Computed values

low-cristobalite SiO2(101) (single-silanol coverage: 4.9 nm⁻²), band of the O-H stretch of hydrogen-bonded OH bonded to Hf and Si (one mode per cell) at the reacting site after the step O-H* + HfCl4 → O-HfCl3* + HCl, slab model with a cell area of 1.6 nm² / rev-vdW-DF2 (remark: not checked against measurements; the product may have lower forms) / surface-normal component of the infrared intensity per cell: 0.4 km/mol
clean Si(001)-(2×1) surface, band of the bend of SiH bonded to Ge and two Si (2 modes per cell) at the reacting site after the step SiH2Cl2(g) → SiHCl2* + H* (at the two atoms of one dimer (bare Si and bare Ge)), slab model with a cell area of 2.4 nm² / rev-vdW-DF2 (remark: not checked against measurements; the product may have lower forms) / surface-normal component of the infrared intensity per cell: 0.3 km/mol